crystal  symmetry  case  theory  result
WRu3  Pm-3m  (111) surface, ending in WRu3 over WRu3  r²SCAN  isotropic part of the surface stress tensor (positive for tension) 2.0 N/m
orthorhombic Ag3N5O6  Cmc2_1  (110) slab, outermost layer Ag, subsurface O, from the bulk band edges  r²SCAN  CBM depth below vacuum 3.4 eV
trigonal SrMg2S3 (strontium magnesium sulfide)  P-3m1  Ni-for-Mg substitution (Ni_{Mg})  r2SCAN with HSE06 band edges  ZPL (h⁺ capture at q = -1) 2.42 eV; Franck–Condon relaxation energy on hole trapping by the -1 charge state 1.21 eV; mean energy of the phonons coupled to hole capture by a centre of charge -1 17 meV; lower-bound estimate of the Huang–Rhys parameter S for hole trapping in charge state -1 70.6; classical barrier for nonradiative hole capture in charge state -1 0.30 eV; emission peak energy for radiative hole capture in charge state -1 1.20 eV
monoclinic Ta2Cr2C3 (tantalum chromium carbide)  C2/m  neutral Ta monovacancy (V_{Ta}), under tantalum-rich conditions  r²SCAN  ΔEf 4.6 eV